vanadium(IV) selenide (VSe$_{2}$) (Pbca, No. 61) by hybrid DFT (HSE06) (remark: doubtful: it relaxed to a cell whose proportions differ from the given one's by over 8%) -> net magnetic moment μ 0.53 μ_B/atom
Zn2SeCl2 (P-3m1) by HSE06+D3 -> minimum optical phonon frequency ω$_{min}$ at the Γ point (imaginary modes negative) 59.95 1/cm
Ir1 Sr2 (Fm$\bar{3}$m, No. 225) by MS2 (remark: doubtful: it includes the strain energy of another functional's geometry) -> formation enthalpy 0.15 eV/atom
Mo1 Pd1 Ta2 (Fm$\bar{3}$m, No. 225) by PET-OMat-S (machine-learned potential) -> formation enthalpy -0.11 eV/atom
Bi4 S7 Sn1 (P$\bar{3}$m1, No. 164) by DFT (LDA) (remark: without LO-TO splitting) -> highest phonon wavenumber at q = 0 (without LO–TO splitting) 263 1/cm
Ag2 Br1 H6 I1 P2 (Pm, No. 6) by DFT (r2SCAN) -> CBM effective mass 0.35 m_0
C4 La1 Y1 (Cmmm, No. 65) by vdW-DF2 (remark: doubtful: it includes the strain energy of another functional's geometry) -> ΔE$_{mix}$ vs. I4/mmm YC$_{2}$ and I4/mmm LaC$_{2}$ 46.87 meV per atom
K4HCl2Br (P2/m) by DFT (r2SCAN) -> static k value 7.0